Simulation summary

crystal & symmetry & functional & calculated band-gap energy [eV] \\
\hline
FePdS2 & P-6m2 & BEEF-vdW & 0.00 \\